orthorhombic Na2BaTi2Si4O14 (Ima2) was studied in r2SCAN meta-GGA, where its first-neighbor distance r(Si–O) equals 1.60 Å, its first-neighbor distance r(Ti–O) equals 1.71 Å, its first-neighbor distance r(Na–O) equals 2.30 Å and its first-neighbor distance r(Ba–O) equals 2.81 Å.
Within r2SCAN meta-GGA, tetragonal Mo4SiB (P4/mcc) is found to have a first-neighbor distance r(Mo–B) of 2.37 Å and a NN Si–Si separation of 2.43 Å.